DFT results

r2SCAN+D3(BJ) predicts that an antimony atom occupying a copper lattice site in 3R-CuAlO$_2$ (1 out of 13) (remark: doubtful: it includes the strain energy of another functional's geometry) has a ΔE$_{sub}$ of 1.20 eV.

r2SCAN meta-GGA predicts that an oxygen atom occupying a nitrogen lattice site (next to 3 Mg, 2 Ta and 1 Ti) in rhombohedral Mg$_4$Ta$_3$TiN$_8$ (R-3m) (1 out of 16) has a ΔE$_{sub}$ of -1.99 eV.

r2SCAN+SOC predicts that Pb substituting for Sb (site 2 of 2) in La8Sb5Te (I-4) (1 in 10) (remark: doubtful: it includes the strain energy of another functional's geometry) has a ΔE$_{sub}$ of 1.14 eV.

MACE-MPA-0 (machine-learned potential) predicts that an iron atom occupying an iridium lattice site (4-fold site) in orthorhombic Ca$_2$Ir$_3$PtSi$_4$ (C222) (1 out of 9) has a ΔE$_{sub}$ of 0.96 eV.

PBEsol+D3(BJ) predicts that a tin atom occupying an aluminum lattice site (site 2 of 2) in rhombohedral Ga$_2$Al$_2$BAs$_5$ (R3m) (1 out of 8) (remark: doubtful: it includes the strain energy of another functional's geometry) has a ΔE$_{sub}$ of 1.46 eV.

PET-OMat-S (machine-learned potential) gives Ti substituting for Ta in TaIrCoAl (P4mm) (1 in 8) a ΔE$_{sub}$ of -0.36 eV.

HSE06 hybrid DFT gives an antimony atom occupying a lead lattice site (5-fold site) in monoclinic Cs$_3$NaPb$_4$ (P2$_1$/m) (1 out of 16) (remark: doubtful: it includes the strain energy of another functional's geometry) a ΔE$_{sub}$ of 0.12 eV.

r2SCAN meta-GGA gives a nitrogen atom occupying an oxygen lattice site (next to 6 Ba) in tetragonal Ba$_3$NiO$_5$ (I4/mcm) (1 out of 20) a ΔE$_{sub}$ of 4.57 eV.

PET-OMAD-S (machine-learned potential) predicts that Si substituting for Ge in Rh3Ge2 (P-3m1) (1 in 12) has a ΔE$_{sub}$ of -0.81 eV.

r2SCAN meta-GGA predicts that a manganese atom occupying a cobalt lattice site (site 1 of 2) in orthorhombic Co$_2$Si (1 out of 16) has a ΔE$_{sub}$ of -0.39 eV.

r2SCAN meta-GGA gives a tellurium atom occupying a cadmium lattice site in CdSnP$_2$ chalcopyrite (1 out of 8) a ΔE$_{sub}$ of 2.71 eV.

DFT (PBEsol) gives a silicon atom occupying an arsenic lattice site in tetragonal Ag$_2$ZnAsS$_4$ (I-4) (1 out of 4) a ΔE$_{sub}$ of -2.42 eV.

optB88-vdW predicts that an arsenic atom occupying a ruthenium lattice site in rutile-type RuO$_2$ (1 out of 8) (remark: doubtful: it includes the strain energy of another functional's geometry) has a ΔE$_{sub}$ of 0.86 eV.

r2SCAN meta-GGA gives a gallium atom occupying a tin lattice site in Cr3Si-type Mo$_3$Sn (1 out of 8) a ΔE$_{sub}$ of -0.97 eV.

r2SCAN+SOC gives a tin atom occupying a bismuth lattice site in monoclinic Sc$_4$BiS$_2$ (P2$_1$/m) (1 out of 4) (remark: doubtful: it includes the strain energy of another functional's geometry) a ΔE$_{sub}$ of -0.06 eV.

DFT (PBEsol) gives Si substituting for Sn (site 2 of 3) in Sn3Ge2 (F222) (1 in 18) a ΔE$_{sub}$ of 0.21 eV.